r2SCAN meta-GGA gives Cd2SnGeAs4 (No. 40) a cell volume per atom of 27.2 A^3/atom.
SevenNet-0 (machine-learned potential) predicts that Sc2TiN3 (No. 65) has a cell volume per atom of 10.8 A^3/atom.
GFN1-xTB (tight binding) predicts that In4Ga2AlP7 (R3m) has a cell volume per atom of 24.3 A^3/atom.
r2SCAN meta-GGA gives NiAgAl5 (No. 160) a cell volume per atom of 15.2 A^3/atom.